TaMo (P4/nmm) by PET-OMAD-S (machine-learned potential) -> mean atomic volume 16 Å3/atom
zinc blende beryllium selenide (F-43m) by PBE+D3 -> mean atomic volume 17 Å3/atom